CoCrS2Br2, two-dimensional crystal, +1% uniaxial strain along a shortest lattice vector | LDA | electron affinity 5.70 eV